First-principles data

Crystal  Symmetry  Functional  Remark  Magnetic moment per atom [Bohr magnetons per atom]  experiment
TcN  R3m  DFT-r2SCAN  -  0.00  -
MnScAlO4  R3m  r²SCAN+U  -  0.00  -
Pd2CuSn  Fm-3m  DFT-r2SCAN  -  0.00  -
Mg2Zr5O12  P1  DFT-r2SCAN  -  0.00  -
RaSrAt4  Pm  r²SCAN+rVV10  -  0.00  -
Ba2Pa2O7  I4/mmm  DFT-r2SCAN  -  0.00  -
MgBe2H6  I-42d  DFT-r2SCAN  -  0.00  -
LiMg2OsH5  Cmc21  DFT-r2SCAN  -  0.00  -
Cs2PtAs2  Cmcm  HSEsol  -  0.00  -
NaNiF3  Pnma  DFT-r2SCAN  -  0.00  NaNiF3 (phase not stated): saturation moment per atom 0.0118 μB (in a saturating field, 77 K, weak ferromagnetic moment of canted antiferromagnet)
tetragonal TmAgTe2  -  r²SCAN+rVV10  4f moments left out  0.00  -
NbBe12  I4/mmm  DFT-PBE  -  0.00  -
ScMn2Ni3Sb3  Imm2  DFT-r2SCAN  -  0.90  -
RbTaTeO6  Imma  DFT-r2SCAN  -  0.00  -
NpCu2Si2  I4/mmm  DFT-r2SCAN  the magnetic order is undecided  0.78  -
Sr2NbMoO6  P4/mbm  r²SCAN+rVV10  -  0.00  -
YNi4B  Imma  DFT-r2SCAN  -  0.00  -
CsW2Cl7  P42/mmc  r²SCAN+U  -  0.00  -
Cs2LiAgCl4  I-42d  DFT-r2SCAN  -  0.00  -
NaLiO  P4/nmm  r²SCANh  -  0.00  -
NaReO4  P6422  DFT-PBE  -  0.00  -
La4Ag4O9  Cm  DFT-r2SCAN  -  0.00  -
SrNb2V2O11  R-3m  DFT-r2SCAN  -  0.00  -
Nb2As  P63/mmc  DFT-PBE  -  0.00  -
BiAuS2  P3121  r²SCAN+D4  -  0.00  -
RbSnP  P63mc  HSEsol  -  0.00  -
YTi3Pt  P4/nmm  optB86b-vdW  -  0.00  -
AlO(OH)  Pmn21  HSE06+D3  -  0.00  -
KCa2In  Fm-3m  DFT-r2SCAN  -  0.00  -
KNiCrF6  Imma  r²SCAN+U  -  0.11  -
BeCrF4  C2/c  r²SCAN+U+rVV10  the magnetic order is undecided  0.67  -
Ca3La2Ge3  Cmcm  DFT-r2SCAN  -  0.00  -